{"compound": "RbAgSnBi2", "space_group": "P2", "method": "r2SCAN", "net spin moment [μB per atom]": 0.00}
{"compound": "Hf3In2Ga", "space_group": "Cmcm", "method": "r2SCAN", "net spin moment [μB per atom]": 0.00}
{"compound": "InGaSbAs", "space_group": "P3m1", "method": "r²SCAN+rVV10", "net spin moment [μB per atom]": 0.00}
{"compound": "Cu4HfO4", "space_group": "P4_122", "method": "r2SCAN", "net spin moment [μB per atom]": 0.00}
{"compound": "Sn2SiTe6", "space_group": "P6_3/mcm", "method": "r²SCAN+rVV10", "net spin moment [μB per atom]": 0.00}
{"compound": "NiV2O5", "space_group": "Cc", "method": "r²SCAN+U", "net spin moment [μB per atom]": 0.00}
{"compound": "ThTcCo", "space_group": "Imma", "method": "r2SCAN", "net spin moment [μB per atom]": 0.00}
{"compound": "B6As", "space_group": "Cmce", "method": "r²SCAN+rVV10", "net spin moment [μB per atom]": 0.00}